Calculated properties

SnHfO3 [R3m], started as R3m / LDA / formation energy -2.9 eV/atom
Hf2RhZn [P4/mmm] / PET-OMAD-S (machine-learned potential) / lowest optical phonon at the zone centre (negative if imaginary) 82.48 cm⁻¹